First-principles data

crystal  case  functional  remark  result
W replacing Al at the Σ5 (310) symmetric tilt boundary about [001] in the θ phase CuAl2  Al substitutional site, 2.3 Å off the boundary plane, 1 solute/0.91 nm²  r2SCAN  not checked against measurements  segregation energy from substitutional solution in the CuAl2 bulk (negative when the solute is bound) -0.18 eV
Ti substituting for Cu at the coincidence interface of Al-terminated θ-CuAl2(001) with Ti(0001)  areal solute density 1/1.08 nm⁻², commensurate 3:15 surface cells, θ = 15°, ε(Ti) = 0.1%, -3.6%  r2SCAN  not checked against measurements; an idealized interface, with no sites tried inside the Ti; the partner has distorted; the host has moments that may be an artifact; the interface was relaxed in a higher electronic state; the solute relaxes over 1 Å off that site  E_seg at the most stable segregation site, relative to a substitutional site in bulk CuAl2 (negative if bound) -1.32 eV
P replacing Al at the θ-CuAl2(001)/WC-type TaN(0001) coincidence interface (Al-terminated CuAl2, Ta-terminated TaN)  one solute per 1.08 nm² of interface, lattice-matched at 3:15 surface cells with a 15° twist, mismatch strain of 0.1% and -3.7% taken up by TaN  RPBE  not checked against measurements; an idealized interface, with no sites tried inside the TaN  E_seg at the most stable segregation site, relative to a substitutional site in bulk CuAl2 (negative if bound) -0.72 eV
Ru substituting for Cu at the coincidence interface of Al-terminated θ-CuAl2(001) with TiN(001)  one solute per 0.72 nm² of interface, lattice-matched at 1:4 surface cells with a 0° twist, mismatch strain of 0.3% and 0.3% taken up by TiN  r2SCAN  not checked against measurements; an idealized interface, with no sites tried inside the TiN  E_seg at the most stable segregation site, relative to a substitutional site in bulk CuAl2 (negative if bound) -0.92 eV